Simulation summary

Calculations on SnSi3 (Cm) with HSE06 hybrid DFT yield an E_f of 0.2 eV atom⁻¹.
Calculations on Ca2LaInSe2S2 (P2/m) with MS1 yield an E_f of -1.8 eV atom⁻¹.
With BEEF-vdW, we obtain for Mg4Pd2GaAl (P-6m2) (remark: doubtful: it includes the strain energy of another functional's geometry) an E_f of -0.4 eV atom⁻¹.
Calculations on Mn3Ir (Pm-3m) with HSE06 hybrid DFT (remark: doubtful: it includes the strain energy of another functional's geometry) yield an E_f of 0.7 eV atom⁻¹.